| crystal | symmetry | system | theory | remark | result |
|---|---|---|---|---|---|
| As<sub>4</sub>BeSi<sub>2</sub>Zn | I-4, #82 | V<sub>As</sub> | r²SCAN with HSE06 band edges | - | photoluminescence linewidth at 300 K for recombination of a conduction-band electron with the defect in charge state 0 0.30 eV |
| YInO3 | P63cm | Y vacancy, site 4b at 1/3 2/3 0.04 | r²SCAN with HSE06 band edges | - | photoluminescence linewidth at 300 K for recombination of a conduction-band electron with the defect in charge state -2 0.60 eV |
| double perovskite barium magnesium tungstate | Fm-3m, #225 | K<sub>Ba</sub> | r²SCAN with HSE06 band edges | further charges may be stable | photoluminescence linewidth at 300 K for recombination of a conduction-band electron with the defect in charge state 0 0.66 eV |
| BrO<sub>4</sub>Y<sub>3</sub> | Cmcm, #63 | Mg<sub>Y</sub>, site 4c at 0 0.38 0.25 | r²SCAN with HSE06 band edges | - | photoluminescence linewidth at 300 K for recombination of a conduction-band electron with the defect in charge state 0 0.64 eV |
| boron subarsenide (B<sub>6</sub>As) | - | V<sub>B</sub>, site 18h at 0.1 0.9 0.38 | r²SCAN with HSE06 band edges | further charges may be stable | full width at half maximum of the emission band at 300 K for hole capture at charge -1 0.33 eV |
| Cd<sub>2</sub>H<sub>2</sub>O<sub>6</sub>S | C2/c, #15 | O<sub>i</sub> | r²SCAN with HSE06 band edges | - | full width at half maximum of the emission band at 300 K for hole capture at charge -2 0.61 eV |
| CaAl2SiO6 | Cc | Mn on Al's site, site 4a at 0.3 0.4 0.97 | r²SCAN with HSE06 band edges | further charges may be stable | photoluminescence linewidth at 300 K for recombination of a conduction-band electron with the defect in charge state +1 0.84 eV |
| Ta2O3(TeO3)2 | P21/c | Tb on Te's site, site 4e at 0.46 0.06 0.83 | r²SCAN with HSE06 band edges | - | photoluminescence linewidth at 300 K for recombination of a conduction-band electron with the defect in charge state 0 0.82 eV |
| AgAuBa<sub>4</sub>O<sub>6</sub> | Cmcm, #63 | Ba<sub>Au</sub> | r²SCAN with HSE06 band edges | further charges may be stable | photoluminescence linewidth at 300 K for recombination of a conduction-band electron with the defect in charge state 0 0.39 eV |
| lithium scandium oxide | I4<sub>1</sub>/amd, #141 | Cl<sub>O</sub> | r²SCAN with HSE06 band edges | further charges may be stable | full width at half maximum of the emission band at 300 K for hole capture at charge 0 0.64 eV |
| zinc telluride | - | V<sub>Te</sub> | r²SCAN+rVV10 with HSE06 band edges | - | full width at half maximum of the emission band at 300 K for hole capture at charge +1 0.48 eV |
| Al<sub>2</sub>GeN<sub>4</sub>Zn | I-42m, #121 | V<sub>N</sub> | r²SCAN with HSE06 band edges | - | full width at half maximum of the emission band at 300 K for hole capture at charge 0 0.54 eV |